Computed values

- PbSe₄Sr₃ (space group P4/mmm): SevenNet-0 (machine-learned potential) formation energy -1.70 eV atom⁻¹
- Ir₂Pt (space group P3̄m1): PET-OMAD-S (machine-learned potential) formation energy 0.03 eV atom⁻¹
- As₂BaO₈Zr (space group C2/m): MACE-MPA-0 (machine-learned potential) formation energy -2.34 eV atom⁻¹
- Ru2W3C2N3 (space group P-6m2): DFT-HSE06 (remark: doubtful) formation energy 0.24 eV atom⁻¹